{"compound": "InGaSe2", "space_group": "P-3m1, No. 164", "method": "PBE+D3(BJ)", "single-crystal elastic constant C13 [GPa]": 10.91, "single-crystal elastic constant C33 [GPa]": 36.09, "single-crystal elastic constant C44 [GPa]": 8.94}
{"compound": "LaSi2TaO8", "space_group": "I-4m2, No. 119", "method": "GGA-PBEsol", "single-crystal elastic constant C13 [GPa]": 123.4, "single-crystal elastic constant C33 [GPa]": 446.5, "single-crystal elastic constant C44 [GPa]": 60.96}
{"compound": "ScSbSe2Te", "space_group": "R3m", "method": "PBE+D3(BJ)", "single-crystal elastic constant C13 [GPa]": 22.85, "single-crystal elastic constant C33 [GPa]": 60.83, "single-crystal elastic constant C44 [GPa]": 28.42, "Voigt-Reuss-Hill Poisson ratio ν_VRH": 0.233}
{"compound": "ScAlO3", "space_group": "R32, No. 155", "method": "GGA-PBEsol", "single-crystal elastic constant C13 [GPa]": 128.9, "single-crystal elastic constant C33 [GPa]": 318.5, "single-crystal elastic constant C44 [GPa]": 103.1}
{"compound": "In2SeS", "space_group": "P-3m1, No. 164", "method": "PBE+D3(BJ)", "single-crystal elastic constant C13 [GPa]": 13.95, "single-crystal elastic constant C33 [GPa]": 40.20, "single-crystal elastic constant C44 [GPa]": 9.92, "Voigt-Reuss-Hill Poisson ratio ν_VRH": 0.275}
{"compound": "Sc2Ge2S5", "space_group": "P-3m1, No. 164", "method": "LDA", "single-crystal elastic constant C13 [GPa]": 26.04, "single-crystal elastic constant C33 [GPa]": 76.06, "single-crystal elastic constant C44 [GPa]": 19.39, "Voigt-Reuss-Hill Poisson ratio ν_VRH": 0.263}
{"compound": "HfMoN2", "space_group": "P-6m2, No. 187", "method": "GGA-PBEsol", "single-crystal elastic constant C13 [GPa]": 227.5, "single-crystal elastic constant C33 [GPa]": 505.3, "single-crystal elastic constant C44 [GPa]": 114.8, "Voigt-Reuss-Hill Poisson ratio ν_VRH": 0.318, "longitudinal wave velocity of the polycrystalline aggregate [km s⁻¹]": 6.421, "polycrystalline shear wave velocity [km s⁻¹]": 3.320}
{"compound": "Sc2ZnGeO6", "space_group": "R3, No. 146", "method": "GGA-PBE", "single-crystal elastic constant C13 [GPa]": 48.26, "single-crystal elastic constant C33 [GPa]": 111.7, "single-crystal elastic constant C44 [GPa]": 57.35, "Voigt-Reuss-Hill Poisson ratio ν_VRH": 0.248}